| compound | case | theory | remark | result |
|---|---|---|---|---|
| (101)-oriented α-cristobalite SiO2 with 4.9 single surface silanol groups per square nanometer | etch step (*O)SiF2(CH3) + HF(g) + NH3(g) → *OH + NH3(g) + SiF3(CH3)(g) (HF breaking the last Si-O back bond, with NH3 as the proton's relay), simulation cell of 1.63 nm² | RPBE//r2SCAN+rVV10 | r2SCAN+rVV10 missed its lab check on barriers; a barrierless path may exist; a higher saddle may lie on the way; the saddle covers only a later part of the step; the saddle covers only part of the step | reverse activation barrier with respect to the adsorbed final state 0.41 eV |
| Si(110), with one H on each top Si atom | etch step (*Si)Si(OH)3 + H2O(g) + H2O(g) → *SiH + H2O(g) + Si(OH)4(g) (H2O breaking the last Si-Si back bond, with a second H2O as the proton's relay; once the site has reacted with 2 H2O), 1.25 nm² cell | RPBE//r2SCAN+rVV10 | r2SCAN+rVV10 missed its lab check on barriers; a lower path may exist; in some methods the barrier is that of a needless saddle; may include the relief of strain in an etched pit; the relay never takes the proton | reverse activation energy from an intermediate 4.26 eV |